Computed values

Compound	Symmetry	Functional	Main peak of electron energy loss by TDDFT [eV]
W$_{4}$IrC$_{3}$	P$\bar{6}$m2, #187	time-dependent r2SCAN	28.1
Sr4IrO6	R-3c	time-dependent r2SCAN	32.7
LiSi$_{11}$B$_{6}$	Pmna, #53	time-dependent r2SCAN	17.8
ordered W$_{0.5}$Mo$_{0.5}$Ru	Pmm2, #25	time-dependent r2SCAN	27.3
LiRu$_{7}$N	Amm2, #38	time-dependent r2SCAN	30.4
Re$_{6}$OsIr	Pmm2, #25	time-dependent r2SCAN	29.4
Rh$_{2}$Ir	Pnma, #62	time-dependent r2SCAN	34.0
CsAlSi$_{16}$	Fd$\bar{3}$m, #227	time-dependent r2SCAN	15.7
W$_{5}$B$_{4}$C$_{3}$	P$\bar{6}$m2, #187	time-dependent r2SCAN	27.0
InS$_{9}$	P$\bar{3}$, #147	time-dependent r2SCAN	18.8
W2RuB6	Cmcm	time-dependent r2SCAN	26.1
MoOsB4	P-6m2	time-dependent r2SCAN	26.4
Li2AcAlS4	I-42m	time-dependent r2SCAN	19.5
Be2SiC2	P42/nmc	time-dependent r2SCAN	22.8
MoRuP	Pnma, #62	time-dependent r2SCAN	25.5
Be$_{2}$Al$_{3}$BS$_{8}$	P$\bar{4}$, #81	time-dependent LDA	19.8
WRuOs	Cmcm, #63	time-dependent r2SCAN	28.7
LiAl$_{3}$Si$_{6}$	Pmma, #51	time-dependent r2SCAN	16.0
tetragonal indium sulfide	-	time-dependent r2SCAN	16.5
Re$_{6}$IrB$_{3}$	P6$_{3}$mc, #186	time-dependent r2SCAN	29.2
CsAl$_{5}$S$_{8}$	I$\bar{4}$m2, #119	time-dependent r2SCAN	19.7
V$_{12}$Al$_{3}$C$_{8}$	P6$_{3}$/mcm, #193	time-dependent r2SCAN	24.4
WReB4	Pmmn	time-dependent r2SCAN	26.6
W$_{5}$PtC$_{4}$	P$\bar{6}$m2, #187	time-dependent r2SCAN	28.0
AlS	Pnnm	time-dependent LDA	16.9
germanium disulfide (GeS$_{2}$)	I$\bar{4}$2d, #122	time-dependent r2SCAN	19.2
MgAl$_{3}$Si$_{5}$	P$\bar{4}$3m, #215	time-dependent r2SCAN	15.2
Re$_{2}$IrB$_{6}$	Cmcm, #63	time-dependent LDA	28.1
Co3Si8	Pm-3m	time-dependent r2SCAN	20.0
TiRuSi	Pnma	time-dependent r2SCAN	21.7
MoRe$_{2}$Os	Pmm2, #25	time-dependent r2SCAN	28.1
patronite vanadium tetrasulfide	-	time-dependent r2SCAN	21.5